Calculated properties

Within r2SCAN+rVV10, monoclinic Hf₀.₅Zr₀.₅O₂ (P21/c) alloyed with Ce at 6.25% of the metal sites (epitaxially strained to the (111) plane of the polar phase at +1% biaxial strain, in its own lowest-energy orientation, single Hf₁₅Zr₁₅Ce₂O₆₄ SQS) is found to have an average QTAIM atomic charge of Ce of 2.40 e, an average QTAIM atomic charge of Hf of 2.72 e, an average QTAIM atomic charge of Zr of 2.68 e and an average QTAIM atomic charge of O of -1.34 e. polar o-phase ZrO₂ with Ce on 6.25% of cation sites, the dopants occupying neighbouring cation planes one after another, perpendicular to the Pca2_1 c axis (no applied stress or strain, modeled with a Zr₃₀Ce₂O₆₄ cell) was studied in r2SCAN+rVV10, where its average QTAIM atomic charge of Ce equals 2.41 e, its average QTAIM atomic charge of Zr equals 2.69 e and its average QTAIM atomic charge of O equals -1.34 e.